Crystal	Symmetry	Case	Method	Result
Hf₆Se₃Te	Amm2	+0.5% biaxial strain in the (001) plane	MVS	density of states within about 0.2 eV of the Fermi level 0.293 states/eV per atom
Co₂Gd₂GeSi₅	Amm2	-	MACE-MPA-0 (machine-learned potential)	transverse speed of sound in a polycrystal 3.274 km/s; elastic Debye temperature 427.3 K
Mg2BeZn3Te6	P3m1	-	r2SCAN	density 4.821 g/cm³; mean distance to the nearest neighbour 2.622 Å; lattice constant a 4.341 Å; lattice constant c 21.52 Å; mean distance from the Zn site to its 4 nearest neighbours 2.653 Å
Al₅As₂Sb₃	Cm	+0.75% biaxial strain in the (001) plane	PBEsol	lowest optical phonon at the zone centre (negative if imaginary) 57.39 cm⁻¹
Be₂PbTe₄Zn	P3m1	-	MGGAC	hole mass (harmonic mean over directions) 0.471 m_e
CuAu-ordered copper indium selenide	-	+3% biaxial strain in the (001) plane, other dimensions held	rSCAN	energy relative to the unstrained cell 17.07 meV/atom; mean in-plane stress, positive in tension 3.527 GPa
AlIn₄P₅	I-4m2	-	PBEsol	hole mass (harmonic mean over directions) 0.175 m_e; shear modulus (Hill average) 34.39 GPa; Young's modulus (Hill average) 88.77 GPa; elastic constant C11 124.6 GPa; elastic constant C12 32.80 GPa
AgKMgTe₂	I-4m2	-	PET-OMat-S (machine-learned potential)	formation energy -0.8 eV per atom